Computed values

r2SCAN meta-GGA gives Hf3Te in I-4, #82 a volume of 22.0 Å³/atom.
DFT (PBEsol) predicts that SrYSb in I4/mmm has a volume of 32.0 Å³/atom.